DFT results

crystal	symmetry	case	functional	result
ZrTaSi4	Amm2	-	SevenNet-l3i5 (machine-learned potential)	formation energy from the elements -0.54 eV atom⁻¹
AlB3N3As	P3m1	-	PBE+D3(BJ)	cell volume per atom 8.7 Å^3/atom
TaNbW2S8	P-6m2	-	vdW-DF-C09	cell volume per atom 18.0 Å^3/atom
In2GaPAs2	Cm	-2% isotropic strain within the (001) plane	PBEsol	longest Ga bond length in the first coordination shell 2.458 Å; strain perpendicular to the (001) plane 1.747 %
ScB2N3	Cm	-	PBE	density 2.873 g/cm³; average distance from each atom to its closest neighbor 1.541 Å; a-axis length 14.07 Å; cell parameter along the b axis 2.690 Å; c lattice constant 7.779 Å; β (conventional cell) 121.5 °
nickel digermanide	P-3m1	-	PBEsol	density 7.661 g/cm³; average distance from each atom to its closest neighbor 2.404 Å; a-axis length 3.069 Å; c lattice constant 5.420 Å; Ge-site bond length averaged over the 3 nearest neighbours 2.404 Å
Rb2KMnF7	P4/mbm	-	PBE+U	a-axis length 8.144 Å; c lattice constant 5.959 Å
ordered ZnS0.2Se0.6Te0.2	Imm2	+0.8% isotropic strain within the (001) plane	PBE	lowest zone-center optical phonon frequency (negative if imaginary) 47.04 1/cm